Calculated properties

compound	space group	system	theory	remark	result
amorphous InGaZnO4 (cooled at 270 K/ps)	-	In atom (bonded to 6 O; 3.64 Å from the defect) at an O vacancy holding one H (charge +1; as H on metal; the missing O was bonded to 1 In and 2 Zn; nearest metals Zn at 1.8 Å, In at 2.2 Å, Zn at 2.3 Å, In at 2.8 Å and Ga at 3.1 Å)	LAK on r2SCAN geometries	such values missed their lab check, which had only other elements; a learned potential made the glass; includes a lasting rearrangement of the glass; the sign means little, as η is near 1	¹¹⁵In nuclear quadrupole coupling constant (C_Q) -171 MHz
reaction MoH2(EtCp)2(g) + 2 (CH3)2NNH2(g) → Mo(s) + 2 CH3NCH2(g) + 6 C2H4(g) + 2 HCN(g)	-	-	RPBE//rev-vdW-DF2	this method missed its lab check, putting depositions too far uphill	ZPE-uncorrected reaction energy (electronic energies only) 3.63 eV; Δ_rG at 200 °C, p_i = 1 bar for every gas -2.70 eV; Δ_rG at 300 °C, p_i = 1 bar for every gas -3.90 eV; Δ_rG at 400 °C, p_i = 1 bar for every gas -5.08 eV
reaction of the HF₂⁻ anion with Si(OSiH₃)₂(OCH₃)–OSiH₃ (model compound for SiO₂) that cleaves the Si–O linkage in water	-	1 M etchant, 3 more waters treated explicitly, associative channel	B3LYP-D4/C-PCM	this method missed its lab check	Gibbs free energy increase at 25 °C between the two points that define the ωB97M-V barrier 72.0 kJ/mol
TiSi₂(001) (Strukturbericht C54, clean surface)	-	surface Ti atom (bonded to 7 Si, and to O of the adsorbate; 0.1 Å above the adsorbate-free surface's top heavy atom; one of 2 alike) beside intact adsorbed RuO4, coverage 0.64 × 10¹⁴ cm⁻²	r2SCAN on r2SCAN+rVV10 geometries	the thin slab distorts; the surface is metastable, as it has a lower form; partly dissociated, with a bond stretched by over 18%; at best metastable, as a reacted form is lower; a bond of the surface opens	Bader effective charge of titanium in the ground state 1.49 e; Bader charge on Ti in the core-hole state, including the charge of the hole 1.09 e
monoclinic HfO₂(1̄11) fluorinated to 18.3 F atoms/nm²	-	surface Hf atom (bonded to 4 F and 4 O; 2.2 Å below the adsorbate-free surface's top heavy atom) beside intact adsorbed RuO4, coverage 0.76 × 10¹⁴ cm⁻²	HSE06 ΔSCF on r2SCAN+rVV10 geometries	its lab check passed, but had no case like this; the surface is metastable, as it has a lower form; a bond of the surface opens; less sure for a transition metal in a compound	Hf 4f7/2 CLS relative to the substrate component 1.06 eV
amorphous Si₃N₄ at surface coverages of 4.3 nm⁻² for NH₂ and 4.3 nm⁻² for NH	-	band of the bend of NH bonded to two Si (the 3rd highest in wavenumber of 3 such; one mode per cell), simulation cell of 1.2 nm²	DFT (PBEsol)	such values missed their lab check in r2SCAN+rVV10; one small patch, and a learned potential made the glass	harmonic wavenumber 950 cm-1
H_i near the Al₂O₃/GaN(0001) interface	-	Al₂O₃ on N-face GaN(0001̄), interface 2, 5.1 Å deep in the GaN, 1 N neighbours for q = +1, 3 Ga for q = -1	r2SCAN meta-GGA	one site in one model; one charge is only metastable; the same calculation in HSE06 missed its lab check	ε(+1/0) − E_VBM, GaN 3.09 eV
(101) surface of α-cristobalite SiO₂ with a single-silanol density of 4.9 nm⁻²	-	C atom (in C10H12HfLaO3; bonded to H, 2 C and La; one of 10 alike) of the adsorbed product of the step Hf-O-H* + LaCp3 → Hf-O-La(C5H5)2* + CpH (earlier: HfCl4 binds at O-H and loses Cl as HCl, then H2O replaces the grafted group's Cl with OH, releasing HCl (three times)), coverage 0.61 × 10¹⁴ cm⁻²	HSE06 ΔSCF on r2SCAN+rVV10 geometries	its lab check passed, but had no case like this; the product may have lower forms; less sure, as electrons probably drifted into a level that the hole pulls down	C 1s BE (vs. E_vac of the adsorbate-free surface, one-point calibration to experiment) 289.75 eV
Ru(0001), with a full layer of H in fcc hollows	-	N atom (in C2H7N, which has no bond to the surface; bonded to H and 2 C) of reacted Sn(NMe2)4 (split into C6H18N3Sn (on Ru) and C2H7N (with H from the slab, with no bond to the surface)), coverage 0.99 per nm²	r2SCAN ΔSCF on r2SCAN+rVV10 geometries	not checked against measurements; other products may be lower	ΔE_B(N 1s), initial-state part (vs. N bound to 2 C and Sn in gas-phase Sn(NMe2)4, adsorbate-free surface WF added) 1.66 eV
WSi₂	-	(2 2 1̄) surface plane, C11b structure, unreconstructed, vicinal to (110), second lowest-energy edge termination in PBEsol at midway chemical potentials, whose least coordinated atom is Si with 5 neighbours, stoichiometric	LDA on rescaled PBEsol geometries	not checked against measurements	work function φ 4.67 eV
CoAl	Pm3̄m	free-standing (111) nanofilm (thickness 0.41 nm), atomic layers: 5, termination: Al on both faces	DFT (PBEsol)	-	DOS at E_F 1.89 states/(eV atom)
the aqueous reaction H4F2O3Si3 (SMILES F[Si]1(F)O[SiH2]O[SiH2]O1) + H3PO4 → SiF2(OP(O)(OH)2)(OSiH2OSiH2OH)	-	undissociated molecules at 1 mol/L in pure water, no explicit solvent	LC-ωPBE-D3(BJ)/SMD//B3LYP-D4	checked against only a few measurements	ΔG_rxn at 25 °C 9.5 kJ/mol
isolated Mg atom on defective free-standing ML InSe (one V_Se, upper face)	-	-	rev-vdW-DF2 on r2SCAN+rVV10 geometries	the same calculation in r2SCAN+rVV10 missed its lab check; a lower state that displaces an atom of the sheet isn't counted	binding energy at the global-minimum site with respect to the free atom, positive if bound 1.17 eV; ΔE at the most stable site, relative to an adatom on the defect-free sheet -0.82 eV
YTe₂	P4/nmm	r2SCAN lattice parameters and atomic positions	r2SCAN+SOC	without dispersion, so weakly bound layers or chains may lie too far apart	a-axis ρ₀λ figure of merit in the constant-mean-free-path approximation 19.4 ×10⁻¹⁶ Ω m²; product of bulk resistivity and electron mean free path for current along c, with constant mean free path 7350 ×10⁻¹⁶ Ω m²; ratio λ/⟨σ⟩ of mean free path to direction-averaged conductivity (constant λ) 29.0 ×10⁻¹⁶ Ω m²
AlCp adsorbed on Al-terminated γ-TiAl(110)	-	-	r2SCAN+rVV10//rev-vdW-DF2	the same calculation in rev-vdW-DF2 missed its lab check on binding energies; the slab's lower magnetic state isn't used	harmonic Gibbs free energy of adsorption at 10 Pa and 200 °C -1.23 eV; harmonic Gibbs free energy of adsorption at 10 Pa and 300 °C -0.99 eV; harmonic Gibbs free energy of adsorption at 10 Pa and 400 °C -0.75 eV
reaction of the OH⁻ anion with Si(CH₃)₂(NH₂)–NHSiH₃ (model compound for SiCN) that cleaves the Si–N linkage in water	-	1 M etchant, 3 more waters treated explicitly, associative channel	ωB97M-V/SMD//B3LYP-D4	this method missed its lab check; ωB97M-V's Si-N barriers are far below those from measured etch rates	largest free energy barrier at 25 °C measured from the reactants or any preceding minimum 85.1 kJ/mol; base-10 logarithm of the per-bond Eyring rate in s⁻¹ at 25 °C and an etchant concentration of 1 mol L⁻¹ -2.1; log_10 of the per-bond second-order Eyring rate constant (M⁻¹ s⁻¹) at 25 °C in the dilute limit -2.1
amorphous phase of In-Ga-Zn-O with 1:3:6 cation stoichiometry	-	O atom (neighbours Zn at 1.92 Å (which has 4 O), Zn at 2.00 Å (5 O), In at 2.02 Å (4 O); 2.41 Å from the defect) at an O vacancy holding one H (charge -1; as H on metal; the missing O was bonded to 1 Ga and 2 Zn; nearest metals Ga at 1.5 Å, Zn at 1.7 Å, Zn at 1.8 Å, Zn at 2.7 Å and Ga at 3.3 Å)	LAK on r2SCAN geometries	such values missed their lab check; a learned potential made the glass; metals trap two of the electrons, and in HSE06 such forms are almost never as stable as charge +1	C_Q(¹⁷O) -4.69 MHz; quadrupolar asymmetry parameter η_Q 0.78
boron-doped TiO₂ anatase (2 B in place of titanium and 1 vacant oxygen site in 12 formula units)	-	lowest-energy configuration found, zero stress, space group P1, axes of the ideal anatase cell with a ≤ b	r2SCAN+rVV10	this method missed its lab check	soft-mode frequency along the a axis 281 cm-1; soft-mode frequency ω_s in the b direction 264 cm-1; soft-mode frequency ω_s in the c direction 321 cm-1; fraction of the a-axis ionic permittivity due to the soft mode 0.12; b-axis soft-mode contribution normalized to the b-axis ionic dielectric constant 0.12; soft-mode fraction of the ionic dielectric constant along c 0.10
SiO₂/Si(111)	-	Si dangling bond (backed by three Si, a centre of the Pb family) (charge +1; 1.2 Å into the Si from the interface; nearest its centre are Si at 0.0 Å, Si at 2.3 Å and Si at 2.3 Å) in a stack	PBEsol on HSE06 geometries	atoms' shifts narrowly missed their lab check; one small model of the interface	initial-state Si 2p binding energy shift due to the defect, for a single atom 0.0 Å from the defect centre 1.35 eV; defect-induced initial-state Si 2p binding-energy shift averaged over 3 atoms 2.3 Å from the defect center 0.58 eV; initial-state Si 2p binding energy shift due to the defect, for a single atom 3.4 Å from the defect centre 0.47 eV; defect-induced initial-state Si 2p binding-energy shift averaged over 2 atoms 3.5 Å from the defect center 0.46 eV; initial-state Si 2p binding energy shift due to the defect, for a single atom 3.8 Å from the defect centre 0.37 eV; defect-induced initial-state Si 2p binding-energy shift averaged over 4 atoms 3.9 Å from the defect center 0.38 eV
pristine Cu(111) after an uptake of 1.5 F atoms nm⁻²	-	recoil ejection of CuF from the surface, kick along the outward normal to the group CuF as a whole with ligands that it shared with its neighbours, which has 9 Cu-Cu and 2 F-Cu bonds to the surface and whose Cu lies 1.40 Å below the highest atom, 0.66 nm² cell at 0 K, one trajectory after a recoil of 5.423 eV	r2SCAN molecular dynamics	may be off, as the trajectory didn't conserve energy well	maximum atomic displacement in the slab as the CuF clears the surface 0.17 angstrom
perovskite SrTiO3 with 1 Zn for Ti and 2 Nb for Ti in 4 formula units	-	lowest arrangement found, stress-free, space group P1, pseudocubic axes a ≤ b ≤ c	PBEsol on r2SCAN+rVV10 geometries	not checked against measurements	average Born effective charge of O along the a axis -2.82 e; mean O BEC along b -2.81 e; Born effective charge along c averaged over all O ions -2.80 e
wurtzite AlN co-doped with Be (8.33% of cation sites) and Sn (8.33% of cation sites)	-	fully relaxed, single Al₄₀Be₄Sn₄N₄₈ SQS, single domain	DFT-LDA	the same calculation in r2SCAN+rVV10 missed its lab check	piezoelectric coefficient d33 6.9 pm/V; piezoelectric coefficient d31 -2.8 pm/V; piezoelectric coefficient d15 -3.4 pm/V; film piezoelectric modulus d33,f under substrate clamping, along c 5.07 pm/V
gas-phase reaction WCl(OiPr)5 → W(OiPr)5 + Cl	-	-	a collision-limit estimate on PBE0-D3(BJ)	not checked against measurements	log10 of the upper limit to the high-pressure-limit rate constant (s⁻¹) at 200 °C -20.4; log10 of the upper limit to the high-pressure-limit rate constant (s⁻¹) at 300 °C -13.7; log10 of the upper limit to the high-pressure-limit rate constant (s⁻¹) at 400 °C -9.1
the aqueous cleavage of the Ge-Si bond of GeH2(SiH3)-SiH3 (a cluster model of SiGe) by water (helped by ethylenediamine)	-	3 further explicit waters, etchant at 1 mol/L, direct path with no adduct	LC-ωPBE-D3(BJ)/SMD//B3LYP-D4	this method missed its lab check; rough, as its top isn't a saddle; ωB97M-V's barriers for Ge and SiGe are far above those from measured etch rates	largest free energy barrier at 25 °C measured from the reactants or any preceding minimum 151.1 kJ/mol; base-10 logarithm of the per-bond Eyring rate in s⁻¹ at 25 °C and an etchant concentration of 1 mol L⁻¹ -13.7
SiF₂/fluorinated α-Al₂O₃(0001) (15.3 bridging F nm⁻²)	-	0.73 intact molecules per nm²	rev-vdW-DF2//r2SCAN+rVV10	not checked against measurements	adsorption energy, negative when adsorption is favourable -0.18 eV
wurtzite GaN doped with Ti (18.8% of cation sites), charge-compensated by cation vacancies (6.25% of cation sites)	-	zero stress, one Ga₃₆Ti₉N₄₈ SQS supercell, coherent switching path through the planar layered-hexagonal structure	HSE06 on r2SCAN+rVV10 geometries	-	calculated band gap E_g (at the transition state) 2.83 eV
H diffusion along the fcc Rh Σ3[11̄0](112) STGB	-	-	DFT (PBEsol)	the same calculation in r2SCAN missed its lab check	E_seg relative to the most stable bulk Rh site (negative = bound) -0.25 eV
Ca-substituted polar orthorhombic ZrO₂ with Ca on 3.12% of cation sites and 1.56% of the O sites vacant to compensate it	-	(001) epitaxial film, biaxial strain of -3%, alloy modelled by one Zr₃₁CaO₆₃ SQS, spatially uniform switching via a tetragonal structure	r2SCAN meta-GGA	not checked against measurements	barrier height for polarization switching 37.4 meV per formula unit; energy of the polarization-reversed state with respect to the starting state, for a fixed dopant arrangement 20.1 meV per formula unit; P_s = ΔP/2 along the c axis 56.6 μC/cm2
the gas-phase ion-pair formation e⁻ + Rh(acac)(C2H4)2 → Rh(C2H4)2⁺ + acac⁻ + e⁻	-	acac: acetylacetonato	B2GP-PLYP-D3(BJ)//ωB97X-D3(BJ)	not checked against measurements; a ground state's spin is unsure	reaction threshold energy from thermochemistry at 0 K 8.01 eV
Al₃Lu	Pm3̄m	atomic site-swapping disorder, S_LRO = 0.74, versus 1 for the ordered crystal and 0 for random site occupancy	DFT (PBEsol)	-	DOS at E_F 0.43 states/(eV atom); energy per atom relative to the perfect crystal 0.140 eV atom⁻¹
cubic BAs	-	substitutional P on the B site	HSE06 hybrid DFT	-	nearest-neighbour P–As distance, charge state +2 2.28 angstrom; phosphorus displacement from the lattice site in the +2 charge state 0.04 angstrom; nearest-neighbour P–As distance, charge state +1 2.28 angstrom; phosphorus displacement from the lattice site in the +1 charge state 0.07 angstrom; nearest-neighbour P–As distance, charge state 0 2.29 angstrom; phosphorus displacement from the lattice site in the 0 charge state 0.16 angstrom
m-phase HfO₂(010) film between TiN(001) contacts with 3.7 added oxygen atoms per square nanometer	-	Hf atom (bonded to 1 N at 1.99 Å and 5 O at 2.04 to 2.36 Å; bonded to the added N; 3.0 Å into the monoclinic HfO2(010) from the electrode's outer plane) at interstitial N (1.7 Å into the monoclinic HfO2(010) from the electrode's outer plane) in a stack	LAK ΔSCF on r2SCAN geometries	atoms' shifts narrowly missed their lab check; one small model of the interface; includes a wider rearrangement of the stack; the frozen core made Hf's shifts 21% too large in test molecules	Hf 4f binding energy shift with respect to the same atom without the defect -1.07 eV